Calculated properties

HSE06 predicts that KGe2VCl8 (space group P-1) has a calculated energy gap of 2.33 eV.

r2SCAN gives tetragonal Ag3NiSc4 (space group P4/mmm) a L* (CIELAB colour) of 66, a CIELAB red-green coordinate a* of 6, a yellowness (b*) of 0.00 and a chroma C* of 6.

r2SCAN predicts that monoclinic NbCa2Na3S6 (space group C2/m) has an energy separation ΔE to the next valence band of 0.01 eV.

r2SCAN predicts that BaIrGa (space group P63/mmc) has an unscreened Drude ħω_p of 3.65 eV, an unscreened plasma energy (minimum over polarisation directions) of 2.94 eV, a lowest volume plasmon energy Ep of 10.75 eV, a solar-weighted absorptance of an optically thick sample of 46 %, a luminous transmittance T_lum for a 10 nm thin film of 21 % and a hyperbolic bandwidth of 0.00 eV.